Calculated properties

[r2SCAN+rVV10] Rb2PtTe2 (space group Immm): gap slope with pressure = 24.1 meV/GPa, calculated gap slope with log volume = -0.62 eV, calculated least direct gap slope with log volume = -1.05 eV, hydrostatic bulk modulus = 25.9 GPa